Simulation summary

ZnCd₃Hg₂S₄Se₂ [P1] was studied in GGA-PBEsol, where its volume per atom equals 25 Å^3/atom.
B substituting for Al in NiAs-type AlP [P63/mmc] (1 in 18) was studied in r2SCAN meta-GGA, where its lattice parameter a equals 3.602 Å, its lattice parameter c equals 5.716 Å, its average bond length at the dopant site (6 nearest neighbors) equals 2.361 Å and its relative change in mean atomic volume equals 0.506 %.